Computed values

1. clean Cu(111) surface, Hf(NO3)4 adsorbed on a full inhibitor layer of acetylacetone (enol) (bound by Hacac → C5H7O2* + ½ H2; 2.7 per nm²), less one molecule per cell,, A = 1.48 nm² per cell: r2SCAN+rVV10 d_min(O_molecule–Cu_surface) 1.98 angstrom, height of the precursor's Hf relative to the undisturbed layer's topmost non-H atom 0.3 angstrom, net molecular charge in the adsorbed state (Bader partitioning) -1.63 e